According to rev-vdW-DF2, the band of the O-H stretch of hydrogen-bonded OH bonded to Hf and Si (one mode per cell) at the reacting site before the step O-HfI3* + H → O-HfI2* + HI (earlier: HfI4 binds at O-H and loses I as HI) on SiO$_2$(101) (α-cristobalite, 4.9 single silanols/nm²) (1.6 nm² surface cell) (remark: not checked against measurements) has an IR band intensity per simulation cell (electric field along the surface normal) of 0.8 km/mol.